Calculated properties

With DFT (r2SCAN), we obtain for the (10$\bar{1}$1) face of BaGe$_{7}$P$_{12}$ in R$\bar{3}$ (terminated by Ba over Ge, from the bulk band edges) an ionization potential of 3.52 eV. With DFT (r2SCAN), we obtain for the (112) face of intermetallic SrNiIn$_{4}$ in Cmcm (terminated by In over Ni) a tensile surface stress averaged over directions of 0.8 N/m. Calculations on tantalum iridium sulfide (TaIrS$_{4}$) in Pmn2$_{1}$ with r2SCAN+rVV10 yield an energy above hull of 0.0 meV/atom, a cohesive energy of 5.63 eV/atom, a density of 7.17 g/cm³ and a formation energy with spin-orbit coupling of -0.922 eV/atom. With r2SCAN with HSE06 band edges, we obtain for F vacancy in BaZnPF in P4/nmm (in the growth that favours it most) a formation energy with Fermi level in mid gap of -0.04 eV. With r2SCAN+rVV10, we obtain for the (10-2) surface of Bi3AsS6 in P21/m (ending in S over S and BiAsS2) a surface energy of 0.27 J/m2. Calculations on the (20$\bar{1}$) face of Sb$_{2}$Se$_{3}$ in C2/m (terminated by Se over Sb) with r2SCAN+rVV10 yield an outer atoms move out from slab middle (Se) of -0.10 Å. Calculations on the (100) face of rocksalt CdS (terminated by CdS over CdS, from the bulk band edges) with DFT (r2SCAN) yield an electron affinity of 4.72 eV. In experiments on CdS (P63mc), the electron affinity is 4.5 eV (n-type). Calculations on the (101) surface of MnSnGeO6 in P42nm (ending in O over MnO and, on the other side, ending in O over GeO) with r2SCAN+U yield a mean surface energy of 1.35 J/m², a filled surface states above valence top of 0.70 eV and a mean tensile surface stress averaged over directions of -1.5 N/m. Calculations on niobium chromium carbide (Nb$_{2}$Cr$_{2}$C$_{3}$) in C2/m with DFT (r2SCAN) yield a volume of 11.1 Å³/atom. Calculations on a Ge dopant on a B site (Ge$_{\mathrm{B}}$) in calcite-type InBO$_{3}$ in R$\bar{3}$c with r2SCAN with HSE06 band edges yield a unpaired electrons (charge +1) of 0.00, a unpaired electrons (charge 0) of 1 and a unpaired electrons (charge -1) of 0.00. With r2SCAN on a learned potential's paths, we obtain for Cu migration by the vacancy mechanism in 2H-YCuO2 in P63/mmc (charge: 1, path: the easiest that leads in all three directions) a migration barrier in all three directions of 5.97 eV. Calculations on the (11$\bar{2}$6) face of BiSiTe$_{3}$ in P$\bar{3}$1m (terminated by Te (out of BiSiTe$_{3}$) over Si$_{0.5}$Te$_{1.5}$ (out of BiSiTe$_{3}$), BiSi$_{0.5}$Te$_{1.5}$ (out of BiSiTe$_{3}$), BiSiTe$_{2}$ (out of BiSiTe$_{3}$) and BiSiTe$_{3}$, from the bulk band edges) with r2SCAN+rVV10 yield an electron affinity of 4.08 eV.